| compound | case | theory | remark | result |
|---|---|---|---|---|
| amorphous In-Ga oxide (In:Ga = 1:2) | O atom (bonded to 3 In and 1 Ga at 1.90 to 2.28 Å), defect-free, quenched sample 7 | r²SCAN | such values missed their lab check; a learned potential made the glass | C_Q(¹⁷O) 2.08 MHz; EFG asymmetry parameter η 0.67 |
| amorphous gallium-zinc oxide (2:1 Ga:Zn) | O atom (bonded to 2 Ga and 1 Zn; 3.95 Å from the defect) at interstitial H (charge -1; as a hydroxyl; nearest metals Zn at 2.3 Å, Ga at 2.4 Å, Zn at 2.9 Å, Ga at 2.9 Å and Ga at 3.1 Å) | HSE06 on r2SCAN geometries | such values missed their lab check; a learned potential made the glass; metals trap two of the electrons; includes a lasting rearrangement of the glass | C_Q(¹⁷O) 5.98 MHz |
| amorphous oxide with a metal composition of In:Ga:Zn = 2:3:1 | O atom (bonded to 3 Ga at 1.84 to 1.95 Å), undefected host, quenched structure no. 6 | HSE06 on r2SCAN geometries | such values missed their lab check; a learned potential made the glass | C_Q(¹⁷O) 6.51 MHz |
| amorphous oxide with a metal composition of In:Ga:Zn = 1:4:1 | O atom (bonded to 2 Ga and 1 Zn; 3.90 Å from the defect) at an O vacancy holding one H (charge -1; as H on metal; the missing O was bonded to 1 In, 1 Ga and 1 Zn; nearest metals Ga at 1.7 Å, In at 2.0 Å, Zn at 2.2 Å, Ga at 3.2 Å and Ga at 3.7 Å) | LAK on r2SCAN geometries | such values missed their lab check; a learned potential made the glass; metals trap two of the electrons, and in HSE06 such forms are almost never as stable as charge +1 | C_Q(¹⁷O) 5.89 MHz |
| amorphous indium-gallium oxide (1:1 In:Ga) | O atom (bonded to 3 In; 3.53 Å from the defect) at an O vacancy holding one H (charge -1; as H on metal; the missing O was bonded to 3 In and 1 Ga; nearest metals Ga at 1.5 Å, In at 2.4 Å, In at 2.4 Å, In at 2.5 Å and Ga at 3.6 Å) | HSE06 on r2SCAN geometries | such values missed their lab check; a learned potential made the glass; it may ionize in a larger cell; metals trap two of the electrons, and in HSE06 such forms are almost never as stable as charge +1 | C_Q(¹⁷O) 3.52 MHz |
| amorphous oxide with a metal composition of In:Ga:Zn = 1:1:4 | O atom (bonded to 1 In, 1 Ga and 2 Zn; 3.72 Å from the defect) at interstitial H (charge +1; as a hydroxyl; nearest metals Zn at 2.4 Å, In at 2.5 Å, Zn at 2.5 Å, In at 2.6 Å and Zn at 2.7 Å) | LAK on r2SCAN geometries | such values missed their lab check; a learned potential made the glass; includes a lasting rearrangement of the glass | C_Q(¹⁷O) 3.42 MHz |
| amorphous indium-zinc oxide (5:1 In:Zn) | O atom (bonded to 4 In at 2.14 to 2.21 Å), undefected host, quenched structure no. 6 | HSE06 on r2SCAN geometries | such values missed their lab check; a learned potential made the glass | C_Q(¹⁷O) 2.47 MHz |
| amorphous gallium-zinc oxide (5:1 Ga:Zn) | O atom (bonded to 3 Ga; 3.80 Å from the defect) at an O vacancy (charge 0; the missing O was bonded to 3 Ga; nearest metals Ga at 1.6 Å, Ga at 1.7 Å, Ga at 2.1 Å, Zn at 2.8 Å and Ga at 3.0 Å) | LAK on r2SCAN geometries | such values missed their lab check; a learned potential made the glass | C_Q(¹⁷O) 5.03 MHz |
| amorphous In-Ga-Zn oxide (In:Ga:Zn = 1:3:6) | O atom (bonded to 1 In and 3 Zn; 3.55 Å from the defect) at interstitial H (charge -1; as H on metal; nearest metals Zn at 1.7 Å, Zn at 1.9 Å, Zn at 2.0 Å, Zn at 3.1 Å and Zn at 3.4 Å) | LAK on r2SCAN geometries | such values missed their lab check; a learned potential made the glass; usually not the lowest form at this charge; includes a lasting rearrangement of the glass | C_Q(¹⁷O) 4.20 MHz |
| amorphous In-Ga oxide (In:Ga = 1:5) | O atom (bonded to 3 Ga at 1.84 to 2.03 Å) (the lower in coupling of 2 such), defect-free, quenched sample 3 | r²SCAN | such values missed their lab check; a learned potential made the glass | C_Q(¹⁷O) 4.62 MHz; EFG asymmetry parameter η 0.09 |
| amorphous gallium-zinc oxide (1:5 Ga:Zn) | O atom (bonded to 1 Ga and 2 Zn; 2.92 Å from the defect) at interstitial H (charge +1; as a hydroxyl; nearest metals Zn at 2.4 Å, Ga at 2.5 Å, Zn at 2.6 Å, Ga at 2.6 Å and Zn at 2.8 Å) | r²SCAN | such values missed their lab check; a learned potential made the glass | C_Q(¹⁷O) -3.63 MHz; EFG asymmetry parameter η 0.81 |
| Ga<sub>2</sub>O<sub>3</sub> in the amorphous phase | O atom (bonded to 3 Ga; 1.60 Å from the defect) at an O vacancy holding two H (charge +2; as one H on metal and a hydroxyl; the missing O was bonded to 3 Ga; nearest metals Ga at 1.7 Å, Ga at 2.1 Å, Ga at 2.9 Å, Ga at 3.3 Å and Ga at 3.4 Å) | LAK on r2SCAN geometries | such values missed their lab check; a learned potential made the glass; the sign means little, as η is near 1 | C_Q(¹⁷O) -3.69 MHz |